Simulation summary

compound, symmetry, system, method, remark, E_form [eV]
TiRhAs, P31m, "neutral Rh vacancy, 27-atom cell, from the pure elements", vdW-DF-cx, doubtful: it includes the strain energy of another functional's geometry, 1.31
Y8Ge3PS4, R-3m, "neutral Y interstitial, 32-atom cell, from the pure elements", HSE06 hybrid DFT, doubtful: it includes the strain energy of another functional's geometry, 4.35
AgH2O5S, "P-1, No. 2", "neutral H-site vacancy (site 1 of 2), relative to the pure elements, supercell of 36 atoms", r2SCAN+D3(BJ)-ATM, -, 2.04
ordered Sr0.5Ca0.5Ga2, "F-43m, No. 216", "neutral Ca-site vacancy, relative to the pure elements, supercell of 48 atoms", r2SCAN meta-GGA, doubtful, 1.50
Al6CoIrNi4, "I4mm, No. 107", "neutral antisite Ni on the Al sublattice (next to 6 Al, 2 Co, 2 Ir and 4 Ni), relative to the pure elements, supercell of 24 atoms", r2SCAN meta-GGA, -, 1.60
ordered GaAs0.125Sb0.875, "Amm2, No. 38", "neutral As self-interstitial, relative to the pure elements, supercell of 32 atoms", r2SCAN meta-GGA, -, 2.57
Ga5O8Zn, "I-4m2, No. 119", "neutral O-site vacancy (next to 3 Ga and 1 Zn), relative to the pure elements, supercell of 28 atoms", r2SCAN meta-GGA, -, 5.29
AgCu5P, P4/mmm, "neutral Ag vacancy, 28-atom cell, from the pure elements", GAM, doubtful: it includes the strain energy of another functional's geometry, 1.24
BaGe2LaRu2, "P4mm, No. 99", "neutral antisite Ru on the Ge sublattice (site 1 of 2), relative to the pure elements, supercell of 24 atoms", r2SCAN meta-GGA, -, 2.93
ordered Cd0.75Zn0.25S0.5Te0.5, "P3m1, No. 156", "neutral Zn-site vacancy, relative to the pure elements, supercell of 32 atoms", DFT-LDA, doubtful: it includes the strain energy of another functional's geometry, 2.65
Au2BiMg, "P4/mmm, No. 123", "neutral Bi-site vacancy, relative to the pure elements, supercell of 32 atoms", r2SCAN meta-GGA, doubtful, 0.14
AlC2Ta2Zr, "P63/mmc, No. 194", "neutral O at an interstitial site, relative to the pure elements, supercell of 48 atoms", SevenNet-0 (machine-learned potential), -, -1.96
Al4MnPt2, "R-3m, No. 166", "neutral Al self-interstitial, relative to the pure elements, supercell of 28 atoms", r2SCAN meta-GGA, -, 2.02
Li2Se4SnSr, "I-42m, No. 121", "neutral antisite Sr on the Li sublattice, relative to the pure elements, supercell of 32 atoms", DFT-LDA, doubtful: it includes the strain energy of another functional's geometry, -0.63
C2Hf3Sb, "P63/mmc, No. 194", "neutral C self-interstitial, relative to the pure elements, supercell of 36 atoms", DFT (PBEsol), -, 2.17
AlGe3Ir4Sr2, "P-4m2, No. 115", "neutral Ge-site vacancy (4-fold site), relative to the pure elements, supercell of 30 atoms", r2SCAN meta-GGA, -, 2.65
CaMoO4, "I41/amd, No. 141", "neutral Ca-site vacancy, relative to the pure elements, supercell of 48 atoms", r2SCAN+rVV10, -, 12.75
ordered GaTe0.125Se0.625S0.25, "Pm, No. 6", "neutral Te self-interstitial, relative to the pure elements, supercell of 32 atoms", r2SCAN+D3(BJ)-ATM, doubtful: it includes the strain energy of another functional's geometry, 2.13
Al5InP3Sb3, "P3m1, No. 156", "neutral Sb-site vacancy (site 1 of 3), relative to the pure elements, supercell of 48 atoms", DFT (PBEsol), doubtful, 1.00
HfRh6Si4, P-6m2, "neutral Rh-on-Si antisite (9-fold site), 33-atom cell, from the pure elements", r2SCAN meta-GGA, -, 5.71
Ba3Mg2In7, C2/m, "neutral In vacancy (6-fold site), 36-atom cell, from the pure elements", HSE06 hybrid DFT, doubtful: it includes the strain energy of another functional's geometry, 1.26
NiRu2W, "P4/mmm, No. 123", "neutral Ni-site vacancy, relative to the pure elements, supercell of 32 atoms", SevenNet-0 (machine-learned potential), -, 2.23
ordered HfPtS1.5Se2.5, -, "neutral Se-site vacancy (site 3 of 3) in a sheet, relative to the pure elements, supercell of 36 atoms", HSE06 hybrid DFT, -, 1.74
As4In6NP, "Pm, No. 6", "neutral As self-interstitial, relative to the pure elements, supercell of 24 atoms", DFT (PBEsol), doubtful: the cell isn't fully relaxed, 1.14
Chevrel-phase Mo6S8Y, -, "neutral S-site vacancy (next to 4 Mo), relative to the pure elements, supercell of 30 atoms", r2SCAN meta-GGA, -, 3.67
Al2Ga6N7P, "P3m1, No. 156", "neutral Ga-site vacancy (site 4 of 6), relative to the pure elements, supercell of 48 atoms", DFT (PBEsol), doubtful: a reported test of magnetic order or of stability may not show what is said of it, 4.37
BaGa3Si, "I4mm, No. 107", "neutral antisite Ga on the Si sublattice, relative to the pure elements, supercell of 45 atoms", r2SCAN+SOC, doubtful: it includes the strain energy of another functional's geometry, -0.44
O4SiTi, "F-43m, No. 216", "neutral antisite Ti on the Si sublattice, relative to the pure elements, supercell of 24 atoms", r2SCAN meta-GGA, -, -0.20
ordered Cd0.5Zn0.5S, "F-43m, No. 216", "neutral S self-interstitial, relative to the pure elements, supercell of 32 atoms", HSE06 hybrid DFT, -, 1.84
La4SbSe2Sn, "P2/m, No. 10", "neutral antisite Sn on the Se sublattice (site 2 of 2), relative to the pure elements, supercell of 32 atoms", SevenNet-l3i5 (machine-learned potential), -, 2.93
Al4Ca5, "C2/m, No. 12", "neutral Ca-site vacancy (7-fold site), aluminum-rich, 36 atoms/cell", SOGGA11, doubtful: it includes the strain energy of another functional's geometry, 1.46
ordered Cd0.875Hg0.125S, "P3m1, No. 156", "neutral antisite Hg on the Cd sublattice (site 7 of 7), relative to the pure elements, supercell of 48 atoms", N12, doubtful: it includes the strain energy of another functional's geometry, 0.94